Simulation summary

the third transition state in the aqueous cleavage of the Zr-O bond of ZrF3-OSi(OH)3 (a cluster model of a silicate of Zr) by HF with H3O⁺ (3 further explicit waters, etchant at 1 mol/L, its parts already together, a path on which the metal first binds the new group; at this point: H transfer) was studied in B3LYP-D4/C-PCM, where its Zr-O bond distance (bond to the leaving group) equals 2.205 Å and its unsigned wavenumber of the imaginary mode equals 598 1/cm. the third transition state in the aqueous cleavage of the Zr-O bond of Zr(OH)3-OZr(OH)3 (a cluster model of ZrO2) by HF2⁻ (3 further explicit waters, etchant at 1 mol/L, a path on which the metal first binds the new group; at this point: Zr-O forms and Zr-O breaks) was studied in B3LYP-D4/C-PCM, where its Zr-O bond distance (bond to the leaving group) equals 3.011 Å, its unsigned wavenumber of the imaginary mode equals 88 1/cm, its zirconium–oxygen separation along the forming bond equals 2.386 Å and its angle between the incoming and leaving groups at the reaction center equals 54 °. the third intermediate in the aqueous cleavage of the Zr-O bond of ZrF3-OSi(OH)3 (a cluster model of a silicate of Zr) by HF2⁻ (3 further explicit waters, etchant at 1 mol/L, a path on which the metal first binds the new group; at this point: with the bond whole and a new group other than water on the metal) was studied in B3LYP-D4/C-PCM, where its Zr-O bond distance (bond to the leaving group) equals 2.300 Å.